formula; case; method; remark; quadrupole coupling C_Q of ¹⁷O [MHz]
amorphous InGaZnO4 (cooled at 270 K/ps); "O atom (bonded to 2 Ga and 2 Zn; 3.09 Å from the defect) at an O vacancy holding one H (charge -1; as H on metal; the missing O was bonded to 2 In and 2 Zn; nearest metals Zn at 1.7 Å, Zn at 1.9 Å, In at 2.7 Å, In at 2.7 Å and Ga at 3.2 Å)"; LAK on r2SCAN geometries; "such values missed their lab check; a learned potential made the glass; metals trap two of the electrons, and in HSE06 such forms are almost never as stable as charge +1; includes a lasting rearrangement of the glass"; -2.43